DFT results

Task: estimate the rev-vdW-DF2 result for the reaction EtCpH* → (EtCp)* + H* on Si-terminated NiSi2(111) precovered with 13.0 Si per nm² (1.15 nm² cell, EtCpH: 1-ethylcyclopentadiene) (remark: the barrier may be too high, as the path starts above the reactants' lowest state; the surface itself rearranges).
Answer: C-H bond length in the transition state (breaking bond) 1.35 Å, magnitude of the imaginary frequency at the transition state in the rigid-slab approximation 648 cm⁻¹, net atomic Bader charges summed over the adsorbate in the transition state -0.62 e and zero-point vibrational energy correction to the forward reaction barrier -0.20 eV

Q: What does HSE06 on r2SCAN geometries give for an In atom (bonded to 5 O; 2.53 Å from the defect) at an O vacancy with one H 3.9 Å away (charge -1; as H on metal; the missing O was bonded to 2 In and 1 Ga; the metals nearest to the vacant site are In at 1.6 Å, In at 2.0 Å, In at 2.9 Å, In at 3.5 Å and Ga at 3.5 Å) in underdense amorphous InGaZnO4 of density 5.24 g/cm³ (remark: such values missed their lab check, which had only other elements; a learned potential made the glass; metals trap two of the electrons, and in HSE06 such forms are almost never as stable as charge +1)?
A: The quadrupole coupling constant C_Q of ¹¹⁵In is -160 MHz.